First-principles data

PET-OMAD-S (machine-learned potential) gives Ag2Cu2Al (space group R3m) (-0.8% biaxial strain in the (0001) plane) a volume of 14 Å³ per atom.

MACE-MPA-0 (machine-learned potential) predicts that Y2STe2 (space group P-6m2) has a lowest optical phonon at the zone centre (negative if imaginary) of 32.85 cm⁻¹.

DFT-r2SCAN predicts that RuPt (space group R-3m) has a density of states within about 0.2 eV of the Fermi level of 1.329 states/eV per atom and a mean Fermi velocity of 4.587 10⁵ m/s.

PET-OMat-S (machine-learned potential) gives ordered Mg0.25Cd0.75S (space group Amm2) ([001] axis strained uniaxially by -3%) an energy relative to the unstrained cell of 1.942 meV/atom and a uniaxial stress, positive in tension of -0.780 GPa.

DFT-PBE predicts that MoOS (space group F-43m) (under +1.8% shear between [001] and [110]) has a magnetic moment of 0.7 μB per atom.

Stillinger-Weber (force field) gives ordered ZnS0.5Se0.5 (space group P-4m2) (+3% biaxial strain parallel to (001), zero out-of-plane strain) an energy relative to the unstrained cell of 20.26 meV/atom and a mean in-plane stress, positive in tension of 4.811 GPa.

DFT (LDA) predicts that TaGe (tantalum germanide) (space group P6_3/mmc) (at 4 GPa, starting from the NiAs-type structure) (remark: doubtful: it includes the strain energy of another functional's geometry) has an enthalpy relative to the zinc blende structure of -1480 meV/atom.

DFT (LDA) predicts that Ni2Cu3Al3 intermetallic (space group C2/m) (+1.5% biaxial strain parallel to (010)) has a volume of 12 Å³ per atom.